Computed values

* hexagonal tungsten(VI) oxide in P6/mmm, No. 191, W-site Ag, 1/6 substitution: DFT (r2SCAN) a-axis length 7.404 Å, length of lattice vector c 3.810 Å, average of the 6 shortest interatomic distances from the doping site 1.990 Å, per-atom volume change ΔV/V0 0.972 %
* tungsten carbide (W4C3) in I4/mmm, No. 139, neutral C vacancy (site 2 of 2), 35-atom host supercell: DFT (r2SCAN) average outward movement of the atoms coordinating the defect site -0.100 Å, largest atomic shift in the host crystal 0.152 Å
* strontium molybdenum fluoride (SrMoF6) in Fm-3m, No. 225, (001) face, slab thickness = 13.0 Å: DFT (r2SCAN) (remark: doubtful: the run may have ended in a false, metastable or unconverged electronic or spin state) theoretical band gap 0.00 eV
* zirconium titanium telluride (ZrTiTe3) in P2_1/m, No. 11, (010) face, slab thickness = 5.7 Å: hybrid DFT (HSE06) theoretical band gap 0.34 eV